* gas-phase reaction Pd(C5Me5)2 → Pd(C5Me5) + C5Me5: PBE0-D3(BJ) (remark: a ground state's spin is unsure) shortest Pd-C distance to the leaving ligand in the reactant 2.151 Å, r_max(Pd–C), leaving ligand, reactant 2.665 Å, sum of Wiberg-Mayer bond orders to the leaving ligand 0.90, Bader fragment charge of the leaving ligand before dissociation -0.17 e, electronic dissociation energy to frozen fragments 297 kJ/mol